First-principles data

At the a collision-limit estimate on ωB97M-V//PBE0-D3(BJ) level, the gas-phase reaction Pt(C5Me5)2 → Pt(C5Me5) + C5Me5 (remark: not checked against measurements) shows a log10 of the upper limit to the high-pressure-limit rate constant (s⁻¹) at 200 °C of -15.2, a log10 of the upper limit to the high-pressure-limit rate constant (s⁻¹) at 300 °C of -8.8 and a log10 of the upper limit to the high-pressure-limit rate constant (s⁻¹) at 400 °C of -4.2. According to HSE06, La₂Ni₂In (P4/mbm) (r²SCAN geometry) has a G/A (ballistic) across (001) of 0.471 ×10¹⁵ S/m², a G/A (ballistic) across (100) of 0.403 ×10¹⁵ S/m², a G/A (ballistic) across (110) of 0.420 ×10¹⁵ S/m², a G/A (ballistic) across (101) of 0.474 ×10¹⁵ S/m² and a G/A (ballistic) across (111) of 0.476 ×10¹⁵ S/m².